{"compound": "HfVInC", "space_group": "P3̄m1, trigonal", "method": "HSE06", "N(E) within ~0.2 eV of E_F [states/eV per atom]": 0.413}
{"compound": "Sc₂TiAuC", "space_group": "P4/mmm, tetragonal", "system": "at 4 GPa", "method": "r2SCAN", "N(E) within ~0.2 eV of E_F [states/eV per atom]": 0.697}
{"compound": "Ba₄ZnCd", "space_group": "Cmmm, orthorhombic", "system": "-4.5% biaxial strain in the (001) plane, other dimensions held", "method": "optB86b-vdW", "N(E) within ~0.2 eV of E_F [states/eV per atom]": 1.059}
{"compound": "YCu₂Ga₂", "space_group": "I4/mmm, tetragonal", "method": "WC", "N(E) within ~0.2 eV of E_F [states/eV per atom]": 0.460}
{"compound": "La2Pd2GeAs", "space_group": "P-6m2", "system": "at 4 GPa", "method": "HSEsol+SOC", "N(E) within ~0.2 eV of E_F [states/eV per atom]": 0.476}
{"compound": "CdWN₂", "space_group": "P6₃mc, hexagonal", "method": "HSE06", "N(E) within ~0.2 eV of E_F [states/eV per atom]": 0.113}
{"compound": "WMnAl", "space_group": "I4mm", "method": "LAK", "N(E) within ~0.2 eV of E_F [states/eV per atom]": 0.447, "avg. Fermi velocity v_F [10⁵ m/s]": 3.501}
{"compound": "ZrCo₂Zn", "space_group": "I4/mmm, tetragonal", "system": "on the lattice of VCo2Zn", "method": "TM", "N(E) within ~0.2 eV of E_F [states/eV per atom]": 0.238, "avg. Fermi velocity v_F [10⁵ m/s]": 3.931, "largest local spin magnetic moment μ_spin [μ_B]": 0.000}
{"compound": "Pd₈TeS", "space_group": "P4̄, tetragonal", "system": "-2.4% biaxial strain in the (001) plane, other dimensions held", "method": "PBEsol", "N(E) within ~0.2 eV of E_F [states/eV per atom]": 0.427, "energy relative to the unstrained structure [meV atom⁻¹]": 21.80, "average in-plane stress (σ_xx + σ_yy)/2 (tensile > 0) [GPa]": -10.01}
{"compound": "AlBAsSb", "space_group": "R3m, rhombohedral", "system": "at 8 GPa", "method": "HSE06", "N(E) within ~0.2 eV of E_F [states/eV per atom]": 0.222, "avg. Fermi velocity v_F [10⁵ m/s]": 11.96}
{"compound": "Sc₄PS₄", "space_group": "I4/m, tetragonal", "method": "TM", "N(E) within ~0.2 eV of E_F [states/eV per atom]": 0.268}
{"compound": "Hf₂Pt₂ZnHg", "space_group": "C2/m, monoclinic", "system": "-0.8% biaxial strain in the (001) plane", "method": "PBEsol", "N(E) within ~0.2 eV of E_F [states/eV per atom]": 0.376, "energy relative to the unstrained structure [meV atom⁻¹]": 2.000, "average in-plane stress (σ_xx + σ_yy)/2 (tensile > 0) [GPa]": -2.276}
{"compound": "BaCaZn₂Ga₂", "space_group": "P3̄m1, trigonal", "method": "HSE06", "N(E) within ~0.2 eV of E_F [states/eV per atom]": 0.341, "Voigt–Reuss–Hill shear modulus [GPa]": 31.52, "Young's modulus (Voigt–Reuss–Hill average) [GPa]": 75.55, "elastic tensor component C11 [GPa]": 105.1, "elastic tensor component C12 [GPa]": 18.79, "elastic tensor component C13 [GPa]": 17.39}
{"compound": "Sc₂TiZnN", "space_group": "P4/mmm, tetragonal", "method": "PBEsol", "N(E) within ~0.2 eV of E_F [states/eV per atom]": 0.489, "Voigt–Reuss–Hill shear modulus [GPa]": 98.79, "Young's modulus (Voigt–Reuss–Hill average) [GPa]": 236.9, "elastic tensor component C11 [GPa]": 271.3, "elastic tensor component C12 [GPa]": 42.49, "elastic tensor component C13 [GPa]": 64.86}
{"compound": "TaNb3", "space_group": "Cmcm", "method": "WC", "N(E) within ~0.2 eV of E_F [states/eV per atom]": 1.488}
{"compound": "NbO₂At", "space_group": "Cmcm, orthorhombic", "method": "rVV10", "N(E) within ~0.2 eV of E_F [states/eV per atom]": 0.108}